Relaxed structures from a DFT study of Zn on Hf's site near the interface of amorphous HfO2 on amorphous InGa3Zn2O8

They can include metastable forms and reference structures, such as a clean host or a free molecule. Learned potentials proposed many of the starting structures, and made any amorphous part.

A periodic cell (Ga30Hf39In10O160Zn21), relaxed in HSE06:
260
Lattice="11 0 0 0 11 0 0 0 25.96" pbc="T T T"
Ga 0.806 4.855 0.141
O 0.653 1.317 0.371
Ga 1.858 9.294 0.538
O 4.264 0.06 0.604
O 4.502 5.431 0.835
O 3.513 8.434 0.843
O 6.349 9.092 0.803
Zn 4.703 1.955 0.908
O 0.422 8.115 0.898
O 10.191 5.859 0.981
O 7.442 10.015 1.019
In 9.783 2.336 1.08
Zn 7.223 0.939 1.648
O 1.774 5.47 1.636
O 7.197 5.711 1.726
In 9.924 9.726 1.817
Ga 4.647 9.717 1.929
O 1.14 10.339 1.942
Ga 1.456 1.259 2.122
Zn 5.665 4.46 2.132
Zn 6.973 7.627 2.079
O 3.168 2.038 2.185
O 6.171 2.555 2.183
Ga 0.527 6.733 2.287
In 3.516 6.695 2.265
O 8.892 7.923 2.317
O 9.267 0.681 2.368
O 0.566 2.948 2.405
O 8.893 3.574 2.549
Ga 8.918 5.441 2.51
Zn 2.639 3.842 2.711
O 5.18 7.908 2.919
O 5.869 10.994 2.936
O 1.802 7.79 3.095
O 4.202 4.904 3.441
O 3.483 10.111 3.373
O 10.584 5.725 3.533
Zn 4.128 0.963 3.64
Zn 7.554 2.765 3.672
Ga 1.691 9.603 3.69
Ga 0.176 3.998 3.899
O 10.289 9.589 3.988
O 1.202 0.696 4.058
O 8.169 6.021 4.227
In 10.107 0.709 4.471
In 9.004 7.942 4.478
Ga 6.756 10.583 4.465
O 1.883 4.216 4.584
O 7.035 8.809 4.673
Ga 5.322 7.793 4.76
O 8.041 0.927 4.909
O 10.245 2.895 5.032
O 3.45 6.882 5
O 6.607 3.548 5.091
O 3.732 1.87 5.247
Ga 3.429 5.045 5.187
Ga 7.23 5.175 5.534
O 1.656 9.285 5.551
O 5.914 6.4 5.761
O 5.907 0.192 5.973
In 1.933 1.21 5.993
Zn 5.063 2.879 6.159
Ga 2.754 8.017 6.217
O 9.742 7.85 6.419
O 4.572 8.672 6.396
O 10.806 0.28 6.528
Zn 0.016 9.291 6.615
Ga 7.475 1.076 6.756
Ga 10.463 3.344 6.802
O 4.047 4.475 6.849
Ga 4.761 10.37 7.12
O 7.983 5.152 7.243
O 1.063 2.57 7.31
O 10.569 5.088 7.302
Zn 5.682 7.215 7.447
O 3.038 10.98 7.39
O 6.331 2.29 7.56
O 9.094 2.276 7.564
Ga 9.141 6.582 7.611
O 2.002 7.442 7.772
O 8.319 10.715 7.768
Ga 9.935 0.579 8.189
O 7.429 7.62 8.238
Zn 0.924 5.86 8.318
O 0.395 9.809 8.649
O 5.792 10.383 8.623
In 7.702 3.584 8.663
Ga 4.218 4.653 8.773
O 4.541 6.639 8.903
Ga 7.458 9.39 8.857
Ga 2.201 10.322 8.901
Zn 1.788 2.635 9.019
Zn 5.481 1.53 9.187
O 3.781 2.864 9.173
O 10.204 6.875 9.206
O 6.031 4.628 9.545
Ga 2.849 7.374 9.485
O 2.375 5.453 9.627
O 3.454 9.164 9.6
O 1.96 0.762 9.972
O 9.9 0.966 10.016
Ga 10.729 8.683 10.008
O 7.181 2.057 10.091
O 8.954 9.299 10.13
In 6.323 6.621 10.214
O 8.868 4.154 10.436
O 6.43 8.811 10.483
O 1.327 7.824 10.619
Ga 9.557 5.86 10.68
Ga 4.875 9.877 10.676
O 4.838 0.697 10.78
O 1.121 3.138 10.752
Ga 8.315 0.939 11.01
Zn 0.48 0.45 11.124
In 3.32 1.983 11.212
O 8.149 6.845 11.182
Ga 1.843 4.778 11.43
Zn 7.242 3.482 11.56
O 3.541 4.002 11.719
O 10.972 5.32 11.703
Ga 7.956 8.802 11.685
O 5.088 6.657 11.887
O 0.097 9.604 11.861
In 10.278 3.159 12.047
O 7.697 10.686 12.2
O 4.533 9.368 12.391
O 8.365 2.106 12.496
Ga 1.13 8.035 12.508
Ga 4.725 5.045 12.559
O 10.982 1.299 12.803
O 2.113 6.321 12.841
O 2.808 0.946 12.928
O 6.244 4.125 12.993
Zn 5.699 8.053 13.2
O 1.279 3.721 13.323
O 10.594 7.403 13.424
O 7.605 8.241 13.374
Zn 10.398 10.432 13.464
Zn 3.455 10.22 13.622
O 9.714 4.204 13.839
Hf 0.259 5.522 13.888
Hf 7.41 0.806 14.087
Hf 1.547 1.933 14.103
O 2.104 8.619 14.069
O 4.322 5.242 14.407
Zn 8.919 7.45 14.546
O 5.719 2.041 14.728
Hf 3.183 6.925 14.725
O 8.94 10.703 14.713
O 4.926 7.937 14.982
Hf 5.785 4.032 15.068
O 0.57 10.863 15.058
O 8.445 2.142 15.335
O 6.133 10.623 15.268
O 1.671 5.675 15.385
O 2.994 2.417 15.506
O 3.316 10.567 15.524
O 7.374 5.052 15.63
O 10.097 5.943 15.638
O 0.336 2.292 15.717
Hf 9.183 4.068 15.85
Hf 9.943 0.881 16.085
Hf 4.598 0.987 16.114
O 7.968 7.9 16.174
Hf 1.579 9.478 16.156
Hf 6.169 8.864 16.44
O 2.705 7.687 16.612
O 0.002 8.129 16.72
Hf 1.82 3.016 17.146
O 5.431 4.003 17.067
O 10.977 4.148 17.112
Hf 0.694 6.226 17.1
O 10.118 10.408 17.468
O 5.948 1.233 17.595
O 5.5 7.192 17.579
O 9.545 1.887 17.85
O 8.471 4.31 17.767
Hf 6.866 5.621 17.845
Hf 9.139 8.518 17.756
O 3.501 1.917 17.884
O 4.942 9.718 17.917
O 7.492 9.713 17.894
O 2.17 10.106 17.888
O 2.189 4.85 18.022
Hf 3.692 8.086 18.45
O 1.054 1.753 18.509
O 8.247 6.875 18.717
Hf 5.272 2.846 18.809
Hf 10.071 3.696 18.945
O 10.759 5.802 18.94
O 1.669 7.536 19.009
Hf 10.136 0.47 19.2
Hf 6.431 10.98 19.203
Hf 2.701 0.514 19.305
O 6.204 4.708 19.502
O 10.131 8.475 19.569
O 3.844 6.44 19.677
O 6.924 2.105 19.783
O 4.642 0.961 19.946
Hf 1.784 5.65 19.932
O 3.261 9.432 20.099
O 8.419 10.838 20.066
O 0.805 10.816 20.174
O 0.767 3.91 20.315
O 9.925 2.098 20.418
O 8.929 4.578 20.387
O 4.224 3.499 20.461
Hf 9.451 6.57 20.486
Hf 0.98 8.807 20.54
O 6.185 9.822 20.92
O 2.385 1.657 21.081
Hf 7.475 3.403 21.223
Hf 4.694 5.382 21.266
O 0.388 6.814 21.287
O 8.046 7.747 21.354
Hf 0.582 2.29 21.514
Hf 8.182 9.685 21.733
O 2.636 5.658 21.773
Hf 4.408 9.141 21.865
Hf 4.17 2.103 22.043
O 5.281 7.267 21.998
O 10.349 9.485 21.952
O 6.595 5.027 22.063
O 2.254 8.487 22.191
O 4.213 0.06 22.488
O 6.179 2.26 22.478
O 9.067 5.877 22.669
O 8.618 2.888 22.846
O 4.207 4.05 22.951
Hf 7.145 6.814 23.035
O 0.466 3.487 23.108
Hf 1.572 6.814 23.102
O 0.488 0.957 23.212
O 7.142 8.906 23.433
O 8.793 10.854 23.406
Hf 9.648 4.342 23.793
Hf 10.786 10.163 23.769
O 3.132 1.742 24.009
O 0.273 8.197 24.03
O 4.381 9.05 23.954
Hf 7.02 2.375 24.367
O 0.179 5.812 24.543
O 5.69 6.157 24.518
O 2.926 6.375 24.494
Hf 3.922 10.886 24.533
O 6.078 0.449 24.592
Hf 1.269 2.223 24.66
Hf 4.097 4.667 24.866
O 8.22 7.024 24.934
O 1.897 10.236 24.928
Hf 7.6 10.199 24.9
O 7.992 4.107 24.969
Zn 4.369 7.562 25.109
O 5.39 3.085 25.386
Hf 10.084 7.385 25.438
O 10.613 3.485 25.518
O 2.279 3.849 25.45
O 9.639 9.57 25.537
O 8.175 1.371 25.816
Zn 7.084 5.598 25.786

A periodic cell (Ga30Hf39In10O160Zn21), relaxed in HSE06:
260
Lattice="11 0 0 0 11 0 0 0 25.96" pbc="T T T"
O 6.556 8.408 0.1
Ga 0.837 4.838 0.162
O 0.621 1.288 0.393
Ga 1.898 9.28 0.535
O 4.182 0.083 0.597
O 4.551 5.424 0.802
O 3.561 8.455 0.844
Zn 4.685 1.964 0.878
O 0.458 8.114 0.912
O 10.22 5.859 1.034
O 6.502 9.58 0.988
In 9.771 2.304 1.099
O 1.817 5.473 1.639
Zn 7.218 0.951 1.684
O 7.248 5.679 1.715
In 10.035 9.727 1.855
Ga 4.668 9.759 1.905
Zn 7.006 7.606 2.018
O 1.206 10.336 1.958
Ga 1.476 1.276 2.128
Zn 5.69 4.47 2.139
O 3.181 2.062 2.191
O 6.138 2.57 2.203
In 3.572 6.712 2.219
Ga 0.577 6.728 2.312
O 8.881 8.014 2.297
O 9.262 0.639 2.383
O 0.578 2.953 2.414
Ga 8.95 5.393 2.523
O 8.892 3.53 2.567
Zn 2.681 3.868 2.714
O 5.964 0.039 2.922
O 5.247 7.934 2.872
O 1.861 7.802 3.091
O 4.236 4.949 3.43
O 3.575 10.141 3.4
Zn 4.182 1.021 3.63
O 10.619 5.72 3.551
Zn 7.536 2.758 3.691
Ga 1.783 9.616 3.696
Ga 0.229 4 3.92
O 10.316 9.594 4.027
O 1.233 0.704 4.056
O 8.197 6.029 4.21
In 10.136 0.721 4.487
In 9.005 7.959 4.465
Ga 6.799 10.608 4.479
O 1.936 4.24 4.584
Ga 5.351 7.823 4.731
O 7.053 8.836 4.699
O 8.072 0.959 4.92
O 10.29 2.901 5.045
O 3.493 6.922 4.993
O 6.611 3.577 5.096
O 3.758 1.895 5.247
Ga 3.475 5.085 5.18
Ga 7.254 5.197 5.528
O 1.704 9.307 5.548
O 5.945 6.429 5.739
O 5.929 0.23 5.967
In 1.962 1.229 5.993
Zn 5.079 2.902 6.175
Ga 2.798 8.041 6.227
O 9.762 7.859 6.403
O 4.607 8.701 6.392
O 10.838 0.295 6.527
Zn 0.035 9.304 6.575
Ga 7.506 1.102 6.769
Ga 10.486 3.354 6.817
O 4.075 4.509 6.845
Ga 4.787 10.399 7.115
O 8.004 5.171 7.237
O 1.092 2.586 7.313
O 10.589 5.101 7.307
O 3.063 0.003 7.391
Zn 5.705 7.236 7.429
O 6.354 2.314 7.563
O 9.117 2.284 7.571
Ga 9.16 6.604 7.606
O 2.023 7.466 7.768
O 8.347 10.726 7.758
Ga 9.968 0.573 8.197
O 7.449 7.64 8.228
Zn 0.942 5.884 8.316
O 0.407 9.837 8.642
O 5.82 10.417 8.614
In 7.722 3.606 8.665
Ga 4.236 4.676 8.771
Ga 7.474 9.409 8.849
O 4.56 6.664 8.888
Ga 2.217 10.344 8.899
Zn 1.81 2.652 9.024
Zn 5.501 1.549 9.187
O 3.802 2.884 9.167
O 10.221 6.897 9.2
O 6.046 4.649 9.538
Ga 2.871 7.397 9.482
O 2.395 5.476 9.621
O 3.474 9.188 9.595
O 1.979 0.78 9.976
O 9.92 0.981 10.021
Ga 10.744 8.707 10.003
O 7.201 2.073 10.089
O 8.966 9.319 10.123
In 6.336 6.642 10.203
O 8.881 4.172 10.434
O 6.44 8.83 10.472
O 1.347 7.849 10.609
O 1.129 3.159 10.749
Ga 9.57 5.878 10.672
Ga 4.889 9.896 10.681
O 4.856 0.715 10.78
Ga 8.33 0.951 11.009
Zn 0.5 0.467 11.133
In 3.341 2 11.215
O 8.162 6.864 11.168
Ga 1.852 4.802 11.423
Zn 7.259 3.491 11.565
O 3.544 4.019 11.711
O 10.985 5.341 11.691
Ga 7.965 8.817 11.675
O 0.103 9.62 11.85
O 5.095 6.68 11.871
In 10.293 3.166 12.037
O 7.704 10.698 12.194
O 4.548 9.39 12.395
O 8.38 2.114 12.494
Ga 4.732 5.068 12.54
Ga 1.14 8.054 12.499
O 0.001 1.311 12.812
O 2.115 6.337 12.83
O 2.825 0.962 12.93
O 6.233 4.127 12.979
Zn 5.706 8.066 13.202
O 1.281 3.739 13.329
O 10.6 7.427 13.409
O 7.611 8.251 13.359
Zn 10.396 10.437 13.461
Zn 3.465 10.23 13.631
O 9.713 4.219 13.811
Hf 0.254 5.543 13.874
Hf 7.412 0.81 14.086
Hf 1.569 1.958 14.102
O 2.115 8.634 14.058
O 4.305 5.26 14.382
Zn 8.922 7.481 14.542
O 5.728 2.037 14.71
Hf 3.179 6.941 14.719
O 8.933 10.703 14.715
O 4.92 7.953 14.975
Hf 5.74 4.028 15.054
O 0.541 10.821 15.058
O 8.465 2.15 15.326
O 6.13 10.629 15.281
O 1.656 5.698 15.375
O 3.026 2.462 15.497
O 3.307 10.592 15.529
O 7.324 5.069 15.601
O 10.07 5.97 15.612
O 0.395 2.225 15.747
Hf 9.133 4.105 15.808
Hf 9.94 0.872 16.095
Hf 4.593 1.009 16.11
O 7.951 7.931 16.159
Hf 1.571 9.478 16.159
Hf 6.152 8.869 16.451
O 2.701 7.697 16.609
O 10.99 8.13 16.721
O 5.404 3.952 17.041
Hf 1.814 3.014 17.149
O 10.944 4.142 17.056
Hf 0.671 6.223 17.09
O 10.085 10.405 17.488
O 5.917 1.207 17.619
O 5.473 7.175 17.561
O 8.437 4.286 17.718
Hf 6.835 5.611 17.831
Hf 9.121 8.512 17.756
O 3.469 1.898 17.884
O 9.516 1.861 17.865
O 7.468 9.701 17.924
O 2.133 10.14 17.884
O 2.152 4.844 18.023
O 4.929 9.69 17.959
Hf 3.67 8.066 18.454
O 1.018 1.805 18.551
O 8.228 6.854 18.681
Hf 5.244 2.84 18.815
Hf 10.047 3.667 18.901
O 10.738 5.78 18.916
O 1.638 7.523 18.995
Hf 10.075 0.45 19.23
Hf 6.384 10.952 19.227
Hf 2.642 0.525 19.321
O 6.093 4.73 19.452
O 10.109 8.46 19.569
O 3.804 6.433 19.68
O 6.886 2.088 19.802
Hf 1.751 5.643 19.942
O 4.59 0.951 19.973
O 3.207 9.408 20.099
O 8.368 10.821 20.102
O 0.758 10.797 20.165
O 0.697 3.927 20.346
O 8.842 4.537 20.268
O 9.851 2.096 20.449
O 4.148 3.471 20.435
Hf 9.441 6.512 20.453
Hf 0.957 8.788 20.533
O 6.149 9.79 20.958
O 2.308 1.657 21.116
Hf 4.683 5.336 21.228
Hf 7.547 3.309 21.258
O 0.376 6.814 21.282
O 8.037 7.699 21.314
Hf 0.511 2.324 21.55
O 2.611 5.646 21.781
Hf 8.14 9.631 21.756
Hf 4.363 9.089 21.867
Hf 4.137 2.064 22.017
O 6.588 4.934 22.005
O 5.278 7.21 21.979
O 10.302 9.493 21.964
O 2.224 8.475 22.204
O 4.138 0.019 22.466
O 6.165 2.198 22.483
O 9.08 5.728 22.487
O 8.62 2.857 22.924
O 4.193 4.015 22.921
Hf 7.167 6.696 22.952
Hf 1.576 6.804 23.122
O 0.402 0.944 23.246
O 0.397 3.491 23.165
O 7.21 8.748 23.454
O 8.694 10.782 23.471
Hf 10.675 10.156 23.779
Hf 9.577 4.401 23.898
O 4.366 9.02 23.937
O 3.079 1.716 23.988
O 0.198 8.193 24.055
Hf 7.005 2.235 24.362
O 5.747 6.058 24.466
O 2.98 6.391 24.483
Hf 3.862 10.858 24.508
O 6.011 0.347 24.562
O 0.213 5.808 24.581
Hf 1.233 2.211 24.667
Hf 4.104 4.649 24.823
O 8.419 6.547 24.757
O 1.86 10.213 24.928
Hf 7.463 10.039 24.981
O 7.989 3.892 25.101
Zn 4.531 7.545 25.118
O 5.375 3.026 25.338
O 2.289 3.826 25.451
Hf 10.069 7.357 25.485
O 10.614 3.483 25.576
O 9.467 9.467 25.642
Zn 7.06 5.448 25.783
O 8.073 1.158 25.909

A periodic cell (Ga30Hf39In10O160Zn21, charge -1, net moment 1 μB), relaxed in HSE06:
260
Lattice="11 0 0 0 11 0 0 0 25.96" pbc="T T T"
O 6.335 8.558 0.101
Ga 0.848 4.836 0.153
O 0.644 1.321 0.381
Ga 1.829 9.309 0.548
O 4.299 0.008 0.645
O 4.532 5.453 0.816
Zn 4.729 1.923 0.927
O 0.449 8.099 0.9
O 3.469 8.455 0.894
O 10.26 5.835 0.959
In 9.758 2.372 1.087
O 7.607 9.94 1.216
O 1.817 5.472 1.644
Zn 7.23 0.843 1.671
O 7.198 5.782 1.72
Zn 7.028 7.82 1.802
In 9.809 9.73 1.807
Ga 4.511 9.721 2.025
O 1.094 10.347 1.953
Ga 1.429 1.261 2.128
Zn 5.704 4.48 2.101
O 3.163 2.022 2.186
O 6.203 2.55 2.172
Ga 0.549 6.738 2.282
In 3.537 6.71 2.252
O 8.952 7.796 2.339
O 9.31 0.747 2.423
O 0.584 2.971 2.401
O 8.913 3.653 2.548
Ga 8.916 5.544 2.512
Zn 2.644 3.841 2.703
O 5.228 8.008 2.849
O 5.798 10.994 2.968
O 1.799 7.791 3.124
O 4.226 4.907 3.421
O 10.603 5.751 3.536
O 3.4 10.132 3.462
Zn 7.563 2.817 3.631
Zn 4.095 0.984 3.667
Ga 1.595 9.598 3.699
Ga 0.167 4.021 3.884
O 10.273 9.587 3.972
O 1.176 0.715 4.077
O 8.21 5.998 4.286
In 10.092 0.723 4.473
In 8.999 7.932 4.485
Ga 6.738 10.597 4.468
O 1.888 4.242 4.578
Ga 5.369 7.811 4.706
O 7.048 8.832 4.705
O 8.031 0.918 4.926
O 10.248 2.913 5.03
O 3.49 6.902 4.951
O 6.626 3.53 5.105
Ga 3.443 5.06 5.159
O 3.709 1.902 5.267
Ga 7.228 5.165 5.547
O 1.616 9.275 5.566
O 5.921 6.412 5.731
O 5.884 0.213 5.978
In 1.915 1.22 5.996
Zn 5.063 2.89 6.158
Ga 2.762 8.023 6.169
O 9.722 7.865 6.438
O 4.574 8.681 6.373
O 10.79 0.286 6.545
Zn 0.002 9.293 6.648
Ga 7.455 1.088 6.749
Ga 10.454 3.36 6.793
O 4.059 4.502 6.836
Ga 4.747 10.371 7.114
O 1.049 2.584 7.316
O 10.554 5.102 7.301
O 7.961 5.161 7.27
Zn 5.668 7.228 7.414
O 3.026 10.984 7.386
O 6.321 2.3 7.57
O 9.087 2.296 7.567
Ga 9.131 6.585 7.614
O 2.029 7.426 7.738
O 8.297 10.739 7.784
Ga 9.913 0.61 8.187
O 7.41 7.627 8.239
Zn 0.929 5.87 8.288
O 5.774 10.381 8.622
In 7.694 3.586 8.674
O 0.406 9.79 8.655
Ga 4.218 4.657 8.759
O 4.547 6.646 8.89
Ga 7.448 9.396 8.854
Ga 2.199 10.322 8.897
Zn 1.785 2.64 9.017
Zn 5.476 1.53 9.186
O 3.776 2.868 9.162
O 10.203 6.873 9.207
Ga 2.853 7.375 9.46
O 6.021 4.626 9.551
O 2.376 5.452 9.608
O 3.451 9.165 9.599
O 1.956 0.762 9.969
O 9.903 0.969 10.018
Ga 10.73 8.673 10.008
O 7.18 2.05 10.098
O 8.955 9.299 10.124
In 6.326 6.627 10.192
O 8.871 4.146 10.442
O 6.432 8.818 10.482
O 1.335 7.813 10.61
Ga 9.56 5.852 10.68
Ga 4.874 9.88 10.67
O 4.829 0.7 10.777
O 1.134 3.137 10.759
Ga 8.317 0.934 11.013
Zn 0.481 0.436 11.124
In 3.312 1.988 11.209
O 8.151 6.841 11.169
Ga 1.85 4.792 11.415
Zn 7.256 3.473 11.571
O 3.541 4.007 11.712
O 10.979 5.313 11.698
Ga 7.961 8.797 11.677
O 5.102 6.656 11.877
O 0.097 9.591 11.853
In 10.296 3.145 12.052
O 7.702 10.68 12.202
O 4.546 9.37 12.388
O 8.38 2.096 12.499
Ga 4.734 5.045 12.547
Ga 1.141 8.025 12.498
O 0 1.284 12.808
O 2.116 6.308 12.828
O 2.822 0.94 12.925
O 6.236 4.106 12.988
Zn 5.71 8.05 13.195
O 1.28 3.706 13.341
O 10.604 7.397 13.415
O 7.617 8.232 13.364
Zn 10.406 10.415 13.467
Zn 3.468 10.214 13.626
O 9.717 4.198 13.825
Hf 0.265 5.514 13.885
Hf 7.422 0.792 14.095
Hf 1.569 1.921 14.114
O 2.121 8.61 14.051
O 4.317 5.239 14.392
Zn 8.932 7.453 14.545
O 5.737 2.021 14.728
Hf 3.191 6.925 14.721
O 8.947 10.684 14.719
O 4.936 7.93 14.973
Hf 5.76 4.013 15.069
O 0.566 10.821 15.055
O 8.471 2.127 15.336
O 6.145 10.608 15.274
O 1.673 5.682 15.378
O 3.025 2.423 15.504
O 3.32 10.567 15.522
O 7.353 5.041 15.611
O 10.091 5.939 15.625
O 0.384 2.227 15.747
Hf 9.163 4.072 15.832
Hf 9.953 0.855 16.102
Hf 4.611 0.976 16.126
O 7.974 7.899 16.165
Hf 1.585 9.462 16.166
Hf 6.173 8.849 16.448
O 2.723 7.687 16.606
O 0.01 8.11 16.717
O 5.421 3.952 17.053
O 10.973 4.127 17.079
Hf 0.694 6.205 17.104
Hf 1.832 2.995 17.158
O 10.114 10.386 17.485
O 5.955 1.201 17.611
O 5.501 7.167 17.567
O 8.464 4.276 17.738
Hf 6.865 5.601 17.843
Hf 9.142 8.493 17.763
O 9.543 1.849 17.867
O 3.504 1.885 17.888
O 4.942 9.691 17.918
O 7.491 9.684 17.914
O 2.149 10.124 17.883
O 2.184 4.832 18.02
O 1.054 1.773 18.543
Hf 3.696 8.059 18.458
O 8.249 6.844 18.7
Hf 5.278 2.822 18.823
Hf 10.077 3.659 18.928
O 10.761 5.77 18.928
O 1.67 7.511 18.991
Hf 10.112 0.433 19.233
Hf 6.43 10.949 19.232
Hf 2.696 0.5 19.328
O 6.143 4.712 19.464
O 10.144 8.442 19.558
O 3.838 6.42 19.678
O 6.927 2.08 19.799
Hf 1.785 5.631 19.946
O 4.642 0.932 19.959
O 3.259 9.417 20.083
O 8.405 10.809 20.099
O 0.798 10.793 20.177
O 0.751 3.899 20.327
O 8.893 4.533 20.312
O 9.907 2.078 20.437
O 4.212 3.453 20.46
Hf 9.468 6.517 20.484
Hf 0.98 8.777 20.537
O 6.179 9.784 20.939
O 2.38 1.631 21.11
Hf 4.72 5.333 21.247
Hf 7.547 3.319 21.268
O 0.416 6.796 21.278
O 8.069 7.708 21.335
Hf 0.574 2.279 21.534
O 2.653 5.617 21.774
Hf 8.156 9.644 21.789
Hf 4.399 9.088 21.883
O 10.334 9.462 21.945
O 6.622 4.951 22.021
O 5.298 7.213 21.982
Hf 4.186 2.063 22.061
O 2.285 8.456 22.159
O 4.223 0.018 22.501
O 6.206 2.192 22.498
O 9.11 5.768 22.54
O 8.667 2.84 22.889
O 4.236 4.013 22.944
Hf 7.188 6.736 22.997
O 0.467 3.464 23.125
Hf 1.649 6.793 23.125
O 0.461 0.936 23.224
O 7.181 8.785 23.457
O 8.747 10.765 23.463
Hf 9.653 4.352 23.837
Hf 10.729 10.148 23.761
O 4.342 8.998 23.945
O 3.147 1.701 24.014
O 0.332 8.196 24.013
Hf 7.047 2.276 24.401
O 0.261 5.788 24.515
O 5.767 6.072 24.484
O 3.035 6.402 24.49
Hf 3.937 10.839 24.549
O 6.084 0.367 24.648
Hf 1.283 2.194 24.669
O 8.399 6.75 24.801
Hf 4.141 4.659 24.855
O 8.011 4.004 25.009
O 1.909 10.262 24.954
Hf 7.532 10.032 25.062
Zn 4.576 7.576 25.2
O 5.403 3.034 25.386
O 2.311 3.833 25.441
Hf 10.163 7.352 25.417
O 10.644 3.48 25.528
O 9.629 9.464 25.529
Zn 7.135 5.539 25.79
O 8.184 1.321 25.873
